DFT results

Within rev-vdW-DF2, the O in-diffusion saddle point for the Si termination of NiSi2(111) (the most weakly bound atom of an adsorbed layer of 5.9 O atoms/nm² (3 per cell), with the others left on the surface, between its most stable site on the surface and that up to 2.58 Å deep) (remark: the layer reconstructs the surface, and other reconstructions may be lower; the saddle leads to a state with a displaced host atom) is found to have a Δz of O from the topmost clean-surface atoms (positive outward) of -0.22 Å, a nearest-neighbor O–Si distance of 1.72 Å, a nearest-neighbor O–Ni distance of 2.02 Å, a nearest-neighbor O–O distance between this atom and the rest of the layer of 2.69 Å and an atoms-in-molecules (AIM) charge of oxygen of -1.54 e.